Within GGA-PBEsol, Hf3Zr2N5 (Immm) (-4.5% uniaxial strain along [010]) is found to have a volume per atom of 11.2 Å^3/atom. Within GGA-PBEsol, MgZnSSe (P3m1) (+0.8% uniaxial strain along [0001]) is found to have an E<sub>strained</sub> − E<sub>unstrained</sub> of 0.354 meV atom⁻¹ and an axial stress under uniaxial loading (tensile positive) of 0.668 GPa.